We ran transition-state theory on ωB97M-V//r²SCAN+rVV10 with a CCSD(T) cluster correction on the etch step (*Si)2SiF2 + HF(g) → (*Si)SiF3 + *SiH (HF breaking the Si-Si back bond; once the site has reacted with 1 HF) on Si(111) covered by 1 ML H (one per top Si atom) (in-plane supercell area: 1.15 nm2) (remark: r2SCAN+rVV10 missed its lab check on barriers) and found that its log10 of the rate of crossing the barrier in s⁻¹ (from the gas at 1 Torr, per free site, 25 °C) is -19.6, its log10 of the rate of crossing the barrier in s⁻¹ (from the gas at 1 Torr, per free site, 250 °C) is -10.1, its log10 of the rate of crossing the barrier in s⁻¹ (from the gas at 1 Torr, per free site, 600 °C) is -5.0, its log10 of the rate constant of crossing the barrier in s⁻¹ (from the adsorbed state, 25 °C) is -13.8 and its log10 of the rate constant of crossing the barrier in s⁻¹ (from the adsorbed state, 250 °C) is -3.0.
We ran transition-state theory on RPBE//r²SCAN+rVV10 on the etch step F2(g) → F (on a further Ge and a further Si) + F (on the site's own Si), with the surface's Ge-Si parted (the first reaction of F2 near the Si-Ge dimer bond of (*Ge)2(*GeF)SiF) on Si0.5Ge0.5(100)-(2×1), with one F on each dimer atom (at a site where one Ge atom starts bonded to F at 1.74, Si at 2.40, Si at 2.41, Si at 2.46 Å, 1.22 nm² cell) (remark: r2SCAN+rVV10 missed its lab check on barriers; another bond may react more easily; one random arrangement of the alloy; the saddle may be that of another motion) and found that its log10 of the rate of crossing the barrier in s⁻¹ (from the gas at 1 Torr, per free site, 25 °C) is 0.2, its log10 of the rate of crossing the barrier in s⁻¹ (from the gas at 1 Torr, per free site, 250 °C) is 1.7 and its log10 of the rate of crossing the barrier in s⁻¹ (from the gas at 1 Torr, per free site, 600 °C) is 2.6.